| Formula | Symmetry | System | Theory | Remark | Result |
|---|---|---|---|---|---|
| WGeSi | I4mm | (110) facet, film thickness 7.0 Å | PBE | - | mean distance to the nearest neighbour 2.556 Å; distance between the film's outermost nuclei 5.113 Å; shortest distance between two atoms 2.503 Å |
| ordered Cd0.5Mg0.5S0.5Se0.5 | R3m | (11-20) facet, film thickness 4.2 Å | PBEsol | - | mean distance to the nearest neighbour 2.430 Å; distance between the film's outermost nuclei 2.717 Å; shortest distance between two atoms 2.369 Å |
| B2 PdAl | Pm-3m | (110) surface, 8.7 Å film | PBE | - | mean distance to the nearest neighbour 2.605 Å; distance between the film's outermost nuclei 6.575 Å; shortest distance between two atoms 2.551 Å |
| tetragonal scheelite BiVO4 | I41/a | (001) surface, 5.8 Å film | PBEsol | - | mean distance to the nearest neighbour 1.813 Å; distance between the film's outermost nuclei 4.571 Å; shortest distance between two atoms 1.660 Å |
| CoAg | P-6m2 | (11-20) facet, film thickness 8.1 Å | PBE | - | mean distance to the nearest neighbour 2.479 Å; distance between the film's outermost nuclei 7.239 Å; shortest distance between two atoms 2.238 Å |
| beta-Sn | I41/amd | (110) surface, 6.2 Å film | PBEsol | - | mean distance to the nearest neighbour 2.973 Å; distance between the film's outermost nuclei 3.987 Å; shortest distance between two atoms 2.973 Å |
| EuGe2-type CaSi2 | - | (11-20) facet, film thickness 15.5 Å | PBEsol | - | mean distance to the nearest neighbour 2.592 Å; distance between the film's outermost nuclei 13.96 Å; shortest distance between two atoms 2.354 Å |
| As2STe2 | Cm | (010) surface, 3.9 Å film | PBEsol | - | mean distance to the nearest neighbour 2.441 Å; distance between the film's outermost nuclei 3.063 Å; shortest distance between two atoms 2.261 Å |
| KCo2SbAs | I4mm | (100) facet, film thickness 3.8 Å | PBEsol | - | mean distance to the nearest neighbour 2.522 Å; distance between the film's outermost nuclei 3.081 Å; shortest distance between two atoms 2.231 Å |
| L12 Fe3Ga | - | (111) facet, film thickness 4.2 Å | PBEsol | - | mean distance to the nearest neighbour 2.430 Å; distance between the film's outermost nuclei 2.674 Å; shortest distance between two atoms 2.376 Å |
| Fe3Ni2 | R-3m | (0001) facet, film thickness 8.1 Å | PBEsol | - | mean distance to the nearest neighbour 2.320 Å; distance between the film's outermost nuclei 7.028 Å; shortest distance between two atoms 2.294 Å |
| B20 MnSi | - | (001) facet, film thickness 9.1 Å | PBE | - | mean distance to the nearest neighbour 2.333 Å; distance between the film's outermost nuclei 7.632 Å; shortest distance between two atoms 2.293 Å |
| Pd | - | (001) facet, film thickness 11.6 Å | PBEsol | - | mean distance to the nearest neighbour 2.723 Å; distance between the film's outermost nuclei 9.606 Å; shortest distance between two atoms 2.718 Å |
| PbSnSe2 | R-3m | (11-20) facet, film thickness 6.5 Å | PBE | - | mean distance to the nearest neighbour 2.937 Å; distance between the film's outermost nuclei 4.125 Å; shortest distance between two atoms 2.893 Å |
| PbLi2Sn | Fm-3m | (110) facet, film thickness 5.0 Å | PBE | - | mean distance to the nearest neighbour 2.947 Å; distance between the film's outermost nuclei 2.712 Å; shortest distance between two atoms 2.929 Å |
| Mg5ZnO6 | - | (100)-oriented film, thickness ~13 Å, Cu replacing the outermost Mg atoms | PBEsol | - | mean distance to the nearest neighbour 2.105 Å; height between the outermost atoms 10.67 Å; distance from a replaced site to the nearest atom of the rest of the film 2.109 Å |
| B2 CoAl | - | (110) facet, film thickness 8.0 Å | PBEsol | - | mean distance to the nearest neighbour 2.412 Å; distance between the film's outermost nuclei 6.181 Å; shortest distance between two atoms 2.382 Å |
| CdTe | - | (110) facet, film thickness 4.5 Å | LDA | - | mean distance to the nearest neighbour 2.714 Å; distance between the film's outermost nuclei 2.798 Å; shortest distance between two atoms 2.714 Å |
| ordered Cd0.5Zn0.5Se | P3m1 | (11-20) facet, film thickness 10.3 Å | r2SCAN | - | mean distance to the nearest neighbour 2.473 Å; distance between the film's outermost nuclei 8.921 Å; shortest distance between two atoms 2.375 Å |
| In2GaP2As | Imm2 | (010) surface, 8.2 Å film | PBEsol | - | mean distance to the nearest neighbour 2.468 Å; distance between the film's outermost nuclei 6.762 Å; shortest distance between two atoms 2.389 Å |
| α-SnO | - | nanosheet, number of layers: 3 | r2SCAN+rVV10 | - | mean distance to the nearest neighbour 2.221 Å; height between the outermost atoms 11.96 Å; mean spacing of the layers 4.812 Å |
| ordered NaTa0.5Nb0.5O3 | R-3 | (11-20) facet, film thickness 5.5 Å | PBEsol | - | mean distance to the nearest neighbour 1.947 Å; distance between the film's outermost nuclei 4.665 Å; shortest distance between two atoms 1.786 Å |
| RuIrNiSi6 | Imm2 | (100) facet, film thickness 7.8 Å | PBEsol | - | mean distance to the nearest neighbour 2.350 Å; distance between the film's outermost nuclei 5.852 Å; shortest distance between two atoms 2.285 Å |
| quartz-type GeO2 | - | (0001) facet, film thickness 5.6 Å | LDA | - | mean distance to the nearest neighbour 1.694 Å; distance between the film's outermost nuclei 4.494 Å; shortest distance between two atoms 1.629 Å |
| MoAs | I41md | (110) facet, film thickness 5.9 Å | PBEsol | - | mean distance to the nearest neighbour 2.494 Å; distance between the film's outermost nuclei 4.788 Å; shortest distance between two atoms 2.433 Å |
| ordered HfTe1.75S0.25 | - | nanosheet | r2SCAN | - | mean distance to the nearest neighbour 2.768 Å; height between the outermost atoms 3.529 Å; lattice constant a 7.906 Å; mean distance from S to its 3 nearest neighbours 2.536 Å; mean distance from Te to its 3 nearest neighbours 2.890 Å |
| NbFeSb | F-43m | (110) facet, film thickness 4.2 Å | r2SCAN | doubtful | mean distance to the nearest neighbour 2.310 Å; distance between the film's outermost nuclei 2.614 Å; shortest distance between two atoms 2.163 Å |
| PtTe | R-3m | nanosheet, 1L | rev-vdW-DF2 | - | mean distance to the nearest neighbour 2.616 Å; height between the outermost atoms 4.038 Å; lattice constant a 3.955 Å |
| NaCl-type CdSe | - | (001) facet, film thickness 14.2 Å | PBEsol | - | mean distance to the nearest neighbour 2.764 Å; distance between the film's outermost nuclei 11.41 Å; shortest distance between two atoms 2.713 Å |
| Ni2CuSn | Ama2 | (010) surface, 9.2 Å film | PBEsol | - | mean distance to the nearest neighbour 2.484 Å; distance between the film's outermost nuclei 7.864 Å; shortest distance between two atoms 2.386 Å |
| ZnSiTe3 | R3m | nanosheet, number of layers: 3 | rev-vdW-DF2 | - | mean distance to the nearest neighbour 2.737 Å; height between the outermost atoms 25.21 Å; mean spacing of the layers 9.319 Å |
| HfO2 | Pbca | (001) facet, film thickness 10.2 Å | PBE | - | mean distance to the nearest neighbour 2.035 Å; distance between the film's outermost nuclei 9.323 Å; shortest distance between two atoms 1.956 Å |